Calculated properties

Within vdW-DF-cx, Mg3Cd3Zn2S8 (C2/m) (at 6 GPa) is found to have a directional harmonic mean hole mass ⟨1/mh*⟩⁻¹ of 0.511 m0.
Sn2GeSi5 (R3m) was studied in GGA-PBEsol, where its formation enthalpy equals 0.12 eV atom⁻¹.
Pd4GeSi (P-6) ((0001)-plane biaxial strain: -1.5%) was studied in r2SCAN meta-GGA, where its calculated band gap Eg equals 0.00 eV.
GaTaO4 (gallium tantalate) (P3121) was studied in MACE-MPA-0 (machine-learned potential), where its incompressibility equals 14 GPa.